Calculated properties

Calculations on the (112) surface of Cs$_3$IO$_5$ (P4/nmm, No. 129) with r²SCAN yield a surface energy γ of 0.3 J/m². With r²SCAN, we obtain for the (114) surface of MgPd$_2$Ag (I4/mmm, No. 139) a surface energy γ of 1.2 J/m². With r²SCAN, we obtain for the (121) surface of CaIrO$_3$ (Pnma, No. 62) a surface energy γ of 1.5 J/m². Calculations on the (112) surface of BaSnS3 (Pnma) with r2SCAN+rVV10 yield a surface energy γ of 0.6 J/m². Calculations on the (010) surface of M-type ErTaO$_4$ with r²SCAN yield a surface energy γ of 0.8 J/m². With r²SCAN, we obtain for the (110) surface of FeB-type LaSi (Pnma, No. 62) a surface energy γ of 0.9 J/m². With r²SCAN, we obtain for the (100) surface of spinel Dy$_2$CdS$_4$ (another cut) (remark: may be polar) a surface energy γ of 0.8 J/m². Calculations on the (11-1) surface of Ta$_{11}$WSi$_{24}$ (C2, No. 5) with r²SCAN yield a surface energy γ of 2.1 J/m². With r²SCAN, we obtain for the (110) surface of ordered Ba$_{0.75}$Sr$_{0.25}$O (Pm-3m, No. 221) a surface energy γ of 0.6 J/m². With r2SCAN+rVV10, we obtain for the (110) surface of inverse spinel Zn2SnO4 (Imma) (remark: may be polar) a surface energy γ of 1.8 J/m². Calculations on the (11-20) surface of Sc3AlO6 (R-3) with r²SCAN yield a surface energy γ of 1.6 J/m². With r²SCAN, we obtain for the (110) surface of KGe$_2$N$_3$ (Cmc2$_1$, No. 36) a surface energy γ of 0.9 J/m².